Simulation summary

rVV10 run on ordered PbCdS1.5Se0.5 in R-3m, antimony-on-selenium substitution, 1 of 4 replaced (remark: doubtful: it includes the strain energy of another functional's geometry) finished: ΔE_sub = 2.27 eV
hybrid DFT (HSE06) run on (11-20) Sr2CdO3 surface in P-3m1, d_slab = 10.6 Å finished: calculated energy gap = 2.84 eV
DFT (r2SCAN) run on VMoPt4Si6 in Pm, neutral missing silicon atom (site 4 of 6), calculated in a cell of 24 atoms finished: DOS within ~0.4 eV of E_F = 0.393 states/eV per atom
DFT (r2SCAN) run on (10-10) Sc3RhCu2 surface in P-3m1, d_slab = 7.8 Å finished: mean NN distance = 2.646 Å, film thickness (nucleus to nucleus) = 6.515 Å, closest atom–atom distance = 2.546 Å
hybrid DFT (HSE06) run on Y2Ir3Ga in R-3m, zinc-on-gallium substitution, 1 of 4 replaced finished: ΔE_sub = 0.89 eV
DFT-PBEsol run on InNiF6 in R-3, (10-10) surface, 5.8 Å film finished: electron affinity = 8.43 eV
HSE06+D3(BJ) run on tetradymite-type Sb2SeTe2 in R-3m, Bi substituting for Se, 1 in 7 (remark: doubtful: it includes the strain energy of another functional's geometry) finished: ΔE_sub = 1.62 eV
PET-MAD-S 1.6 (machine-learned potential) run on Sr2PdCuAs2 in P-6m2, barium-on-strontium substitution, 1 of 8 replaced finished: ΔE_sub = 0.15 eV
r2SCAN-L run on Cu2ZnSiSSe3 in P1, neutral copper-on-selenium antisite defect (site 2 of 2), 40-atom cell, chemical potentials of the pure elements (remark: doubtful: it includes the strain energy of another functional's geometry) finished: E_f = 3.02 eV
mBEEF run on (101) CrNi4 surface in I4/m, d_slab = 8.7 Å (remark: doubtful: it includes the strain energy of another functional's geometry) finished: surface energy γ = 2.87 J m-2
DFT (r2SCAN) run on ordered ScOCl0.5Br0.5, tellurium-on-bromine substitution in a sheet, 1 of 4 replaced finished: ΔE_sub = 2.90 eV
r2SCAN+rVV10 run on Ba6Pt2PdAu in R3, Cu substituting for Pt (site 1 of 2), 1 in 6 finished: DOS within ~0.4 eV of E_F = 0.592 states/eV per atom